Simulation summary

Formula, Symmetry, Method, Result
KMgSb, "P4/nmm, #129", r²SCAN+rVV10, density 3.27 g/cm³; energy above competing phases -128 meV/atom; cohesive energy 2.59 eV/atom
GeSi53, "F-43m, #216", HSE06, density 2.38 g/cm³; energy above competing phases 1 meV/atom